Simulation summary

the reaction CHNH* → CNH* + H* on Ir(111) by harmonic transition-state theory on r2SCAN+rVV10//rev-vdW-DF2 (remark: the same calculation in rev-vdW-DF2 missed its lab check on barriers) => log10 of the forward rate constant in s⁻¹ (200 °C) 5.2, log10 of the forward rate constant in s⁻¹ (300 °C) 6.6, log10 of the forward rate constant in s⁻¹ (400 °C) 7.5, log10 of the backward rate constant in s⁻¹ (300 °C, per site at unit coverages) 4.1
O-transfer step from adsorbed CF2O to the Ru(0001) surface, CF2O* → CF2* + O* by harmonic transition-state theory on optB88-vdW//rev-vdW-DF2 (remark: the same calculation in rev-vdW-DF2 missed its lab check on barriers) => log10 of the forward rate constant in s⁻¹ (200 °C) 5.9, log10 of the forward rate constant in s⁻¹ (300 °C) 7.2, log10 of the forward rate constant in s⁻¹ (400 °C) 8.1, log10 of the backward rate constant in s⁻¹ (300 °C, per site at unit coverages) 1.9, log10 of the reaction probability per collision from the gas (300 °C) -2.2
dissociation step *SiCl3CH3 → *CH3 + *SiCl3 on the (111) facet of Ni by harmonic transition-state theory on optB88-vdW//rev-vdW-DF2 (remark: the same calculation in rev-vdW-DF2 missed its lab check on barriers; the path may rise further; only an estimate, as no saddle converged; further bonds break past the saddle) => log10 of the forward rate constant in s⁻¹ (200 °C) 7.7, log10 of the forward rate constant in s⁻¹ (300 °C) 8.4, log10 of the forward rate constant in s⁻¹ (400 °C) 8.9, log10 of the backward rate constant in s⁻¹ (300 °C, per site at unit coverages) 4.0, log10 of the reaction probability per collision from the gas (300 °C) -2.6
the reaction Si2H6* → 2 SiH3* on Rh(111) precovered with 9.9 Si per nm², 1.01 nm² cell by harmonic transition-state theory on optB88-vdW//rev-vdW-DF2 (remark: the same calculation in rev-vdW-DF2 missed its lab check on clean surfaces' barriers) => log10 of the forward rate constant in s⁻¹ (200 °C) 4.8, log10 of the forward rate constant in s⁻¹ (300 °C) 5.9, log10 of the forward rate constant in s⁻¹ (400 °C) 6.7, log10 of the backward rate constant in s⁻¹ (300 °C, per site at unit coverages) -4.0, log10 of the reaction probability per collision from the gas (300 °C) -5.3